Computed values

We ran HSE06 on Pd substituting for V in zircon-type LuVO4 [I41/amd] (1 in 6) (remark: doubtful) and found that its theoretical largest energy gap near the Fermi level is 1.988 eV. In the lab, undoped LuVO4 (I41/amd) shows a band gap of 3.8 eV (single crystal). We ran PBEsol on intermetallic Co$_{7}$Cu [R-3m, rhombohedral] and found that its D(E) averaged from about 0.4 eV below to about 0.4 eV above E$_{F}$ is 1.058 states/eV per atom, its near-E$_{F}$ spin polarization is -58.41 % and its max. atomic spin moment m$_{s}$ is 1.644 μ_B. We ran r2SCAN+D3(BJ) on the (0001) surface of GaP [R-3m] (12.7 Å film) and found that its theoretical electronic band gap is 0.00 eV. As measured, bulk GaP (sphalerite, F-43m) has a band gap of 2.24 eV (298 K). When Hf$_{4}$BN$_{2}$ [Cmcm, orthorhombic] is calculated with PBEsol (remark: doubtful: the average over energy may be far from the value at the Fermi level itself, and can even change the other way), the D(E) averaged from about 0.4 eV below to about 0.4 eV above E$_{F}$ is 0.380 states/eV per atom. We ran PET-MAD-S 1.6 (machine-learned potential) on Y substituting for Sc (site 2 of 3) in Sc6ZnSnN8 [P-42m] (1 in 12) and found that its ΔE$_{sub}$ is 0.57 eV. When the (010) surface plane of Zn$_{2}$MgS$_{2}$Se [Imm2, orthorhombic] (t$_{film}$ = 11.8 Å) is calculated with r2SCAN+D3(BJ)-ATM, the surface energy γ is 0.65 J/m2. We ran r²SCAN on Sb substituting for Si in YRh4Si2 [P42/mnm] (1 in 8) and found that its lattice parameter along the a axis is 7.650 Å, its lattice parameter c is 3.768 Å, its average bond length at the dopant site (6 nearest neighbors) is 2.573 Å and its per-atom volume change ΔV/V$_{0}$ is 2.415 %. When an antimony-on-silver substitution (site 2 of 2) in Ag$_{2}$AuGeSe$_{4}$ [I-4, tetragonal] (sublattice concentration 1/8) is calculated with optB88-vdW, the D(E) averaged from about 0.4 eV below to about 0.4 eV above E$_{F}$ is 0.447 states/eV per atom. When CsMnBiCl$_{6}$ (cesium manganese bismuth chloride) [P312, trigonal] is calculated with rVV10+U, the max. atomic spin moment m$_{s}$ is 4.601 μ_B. When a 2D sheet of Mo$_{4}$TiS$_{8}$Se$_{2}$ [Cm, monoclinic] (1 layer thick) is calculated with rVV10 (remark: doubtful), the electron affinity is 5.74 eV. We ran MACE-MPA-0 (machine-learned potential) on a neutral gallium vacancy defect (9-fold site) in intermetallic CaNiGa$_{6}$ [P4/mmm, tetragonal] (32-site supercell, all Δμ = 0 relative to the elemental phases) and found that its formation enthalpy is 1.14 eV. We ran PBEsol on MgCd3Zn2Te2S4 [Cm] and found that its V/N is 25.2 Å³ per atom. We ran TM on Pd$_{7}$GaAs$_{2}$ (palladium gallium arsenide) [I4/mmm, tetragonal] and found that its D(E) averaged from about 0.2 eV below to about 0.2 eV above E$_{F}$ is 0.361 states/eV per atom. We ran mBEEF on the (010) surface plane of Na$_{2}$ZrSe$_{3}$ (sodium zirconium selenide) [C2/m, monoclinic] (t$_{film}$ = 17.9 Å) and found that its electron affinity is 4.64 eV. When intermetallic Ti$_{4}$NbGa$_{3}$ [I4/mmm, tetragonal] is calculated with HSE06 (remark: doubtful: it includes the strain energy of another functional's geometry), the E$_{form}$ is -0.44 eV per atom. When HfMoGe [P31m] is calculated with HSE06, the D(E) averaged from about 0.4 eV below to about 0.4 eV above E$_{F}$ is 0.669 states/eV per atom.